Computed values

harmonic transition-state theory on RPBE//rev-vdW-DF2 run on loss of one H atom from adsorbed NH3 to the Rh(111) surface, leaving NH2* and H*, at a CO precoverage of 9.9 per nm², slab cell with a surface area of 1.01 nm² finished: lg(k_fwd/s⁻¹) at 200 °C = -6.0, lg(k_fwd/s⁻¹) at 300 °C = -2.6, lg(k_fwd/s⁻¹) at 400 °C = -0.2, base-10 logarithm of the per-site reverse rate constant in s⁻¹ at 300 °C and unit coverages = 5.9, log10 of the reactive sticking probability at 300 °C, assuming no blocking by the layer = -15.2